Computed values

transition-state theory on r2SCAN+rVV10 predicts that the etch step (*O)3Si(NH2) + HF(g) → (*O)3SiF + NH3(g) (HF replacing NH2, with a neighbouring group of the surface as the proton's relay) on NH2-terminated α-cristobalite SiO2(101) at 4.9 NH2 nm⁻² (in-plane cell area of 1.63 nm²) (remark: this method missed its lab check on barriers; the surface is metastable, as it has a lower form) has a log10 reaction rate (s⁻¹ per free site, from gas, 1 Torr, 250 °C) of -3.1, a log10 reaction rate (s⁻¹ per free site, from gas, 1 Torr, 600 °C) of -1.4, a log10(k/s⁻¹) for barrier crossing from the adsorbed state at 25 °C of -7.1, a log10(k/s⁻¹) for barrier crossing from the adsorbed state at 250 °C of 0.9 and a log10(k/s⁻¹) for barrier crossing from the adsorbed state at 600 °C of 5.1.